DFT results

At the r²SCAN with independent particles and HSE06's gap, where absorption reaches 1 per μm level, alpha-TeO2 [P41212] (remark: by direct transitions alone, 0.06 eV above the indirect gap) shows a photon energy at which the absorption coefficient reaches 1 μm⁻¹ of 4.21 eV. At the r²SCAN+rVV10 with independent particles and HSE06's gap, where absorption reaches 1 per μm level, BeLiP [P4/nmm] (remark: by direct transitions alone, 1.27 eV above the indirect gap) shows a photon energy at which the absorption coefficient reaches 1 μm⁻¹ of 3.03 eV. At the r²SCAN+rVV10 with independent particles and HSE06's gap, where absorption reaches 1 per μm level, BaN3Cl [P2_1/m] (gap: HSE06, wavelength: 589, thickness: 500) (remark: by direct transitions alone, 0.20 eV above the indirect gap) shows a photon energy at which the absorption coefficient reaches 1 μm⁻¹ of 5.54 eV. At the r²SCAN+rVV10 with independent particles and G0W0's gap, where absorption reaches 1 per μm level, MgTeCl6 [R3] (gap: G0W0, wavelength: 226, thickness: 500) (remark: by direct transitions alone, 0.06 eV above the indirect gap) shows a photon energy at which the absorption coefficient reaches 1 μm⁻¹ of 5.02 eV. At the r²SCAN+rVV10 with independent particles and HSE06's gap, where absorption reaches 1 per μm level, GeSe [Cmc21] shows a photon energy at which the absorption coefficient reaches 1 μm⁻¹ of 0.99 eV. At the r²SCAN+rVV10 with independent particles and HSE06's gap, where absorption reaches 1 per μm level, CsBaAs [F-43m] (remark: by direct transitions alone, 0.34 eV above the indirect gap) shows a photon energy at which the absorption coefficient reaches 1 μm⁻¹ of 1.67 eV. At the an independent-particle absorption spectrum (r²SCAN, shifted to HSE06's gap) level, K3Ag3Sb2 [R-3m] shows a photon energy at which the absorption coefficient reaches 1 μm⁻¹ of 1.75 eV, a high-frequency dielectric constant ε_∞ in the independent-particle approximation of 8.29, a spread in the absorption edge across light polarizations of 0.44 eV and a theoretical absorption onset offset E_onset − E_g of 0.01 eV. According to r²SCAN+rVV10 with independent particles and HSE06's gap, where absorption reaches 1 per μm, ilmenite silver metaantimonate (remark: 0.59 eV above the gap) has a photon energy at which the absorption coefficient reaches 1 μm⁻¹ of 2.38 eV. At the r²SCAN with independent particles and HSE06's gap, where absorption reaches 1 per μm level, InMgP3O9 [P-6c2] (gap: HSE06, wavelength: 589, thickness: 500) (remark: by direct transitions alone, 0.10 eV above the indirect gap) shows a photon energy at which the absorption coefficient reaches 1 μm⁻¹ of 4.35 eV. At the r²SCAN+rVV10 with independent particles and HSE06's gap, where absorption reaches 1 per μm level, LiMo2Te4F [P63/mmc] (remark: by direct transitions alone, 0.11 eV above the indirect gap) shows a photon energy at which the absorption coefficient reaches 1 μm⁻¹ of 1.61 eV. According to r²SCAN+rVV10 with independent particles and HSE06's gap, where absorption reaches 1 per μm, Si2CN4 [Aea2] (remark: by direct transitions alone, 0.26 eV above the indirect gap) has a photon energy at which the absorption coefficient reaches 1 μm⁻¹ of 6.04 eV. According to r²SCAN+rVV10 with independent particles and HSE06's gap, where absorption reaches 1 per μm, Rb2ZrAs2 [Ibam] (gap: HSE06, wavelength: 589, thickness: 500) has a photon energy at which the absorption coefficient reaches 1 μm⁻¹ of 1.34 eV. At the r²SCAN+rVV10 with independent particles and HSE06's gap, where absorption reaches 1 per μm level, CdRbSb [P6_3/mmc] shows a photon energy at which the absorption coefficient reaches 1 μm⁻¹ of 0.76 eV. At the r²SCAN with independent particles and HSE06's gap, where absorption reaches 1 per μm level, Ga2Ba3N4 [Pnna] (gap: HSE06, wavelength: 589, thickness: 500) (remark: by direct transitions alone, 0.28 eV above the indirect gap) shows a photon energy at which the absorption coefficient reaches 1 μm⁻¹ of 2.91 eV. According to r²SCAN+rVV10 with independent particles and HSE06's gap, where absorption reaches 1 per μm, CuI7 [P1] (gap: HSE06, wavelength: 589, thickness: 500) (remark: by direct transitions alone, 0.37 eV above the indirect gap) has a photon energy at which the absorption coefficient reaches 1 μm⁻¹ of 1.61 eV. According to an independent-particle absorption spectrum (r²SCAN, shifted to HSE06's gap), MoSeBr [F-43m] has a photon energy at which the absorption coefficient reaches 1 μm⁻¹ of 2.04 eV, a high-frequency dielectric constant ε_∞ in the independent-particle approximation of 9.73, a spread in the absorption edge across light polarizations of 0.00 eV and a theoretical absorption onset offset E_onset − E_g of 0.31 eV.